Computed values

Q: What does DFT (PBEsol) give for BaS2 in Immm?
A: The wavenumber of the lowest-lying optical phonon at the Brillouin zone centre (negative if imaginary) is 95.93 1/cm.

Q: What does hybrid DFT (HSE06) give for VTaN2 in Pmm2?
A: The wavenumber of the lowest-lying optical phonon at the Brillouin zone centre (negative if imaginary) is 247.1 1/cm.

Q: What does DFT (r2SCAN) give for ZnBe3SeTe3 in Pm (+1% isotropic strain within the (100) plane)?
A: The wavenumber of the lowest-lying optical phonon at the Brillouin zone centre (negative if imaginary) is 58.45 1/cm.

Q: What does MACE-MPA-0 (machine-learned potential) give for Al3BN2P2 in P-4m2?
A: The wavenumber of the lowest-lying optical phonon at the Brillouin zone centre (negative if imaginary) is 156.6 1/cm.

Q: What does DFT (r2SCAN) give for Fe2MgSiP in I4mm?
A: The wavenumber of the lowest-lying optical phonon at the Brillouin zone centre (negative if imaginary) is 186.1 1/cm.

Task: estimate the HSE12s+SOC result for InScLiCa in F-43m.
Answer: wavenumber of the lowest-lying optical phonon at the Brillouin zone centre (negative if imaginary) 130.7 1/cm

Task: estimate the PBEsol+D3 result for CaLiP in P63/mmc.
Answer: wavenumber of the lowest-lying optical phonon at the Brillouin zone centre (negative if imaginary) 72.88 1/cm

Task: estimate the DFT (r2SCAN) result for ordered K0.4Na0.6H in C2/m.
Answer: wavenumber of the lowest-lying optical phonon at the Brillouin zone centre (negative if imaginary) 83.96 1/cm, average high-frequency dielectric constant 2.742 and directionally averaged long-wavelength refractive index 1.656